Formula; Symmetry; System; Method; Result
InGa4AlP6; R3; +2% biaxial strain in the (0001) plane; GFN1-xTB (tight binding); atomic volume 23.4 Å3/atom
NaAuRe2O8 (sodium gold rhenium oxide); No. 82; at 1.5 GPa; BLYP; harmonic mean of the directional hole effective masses 4.243 mₑ
SiC3; No. 44; +1% uniaxial strain along [100]; PBE+D3(BJ); conduction-band effective mass 0.41 mₑ
ordered WS1.5Se0.5; No. 156; -; r²SCAN+rVV10; atomic volume 18.7 Å3/atom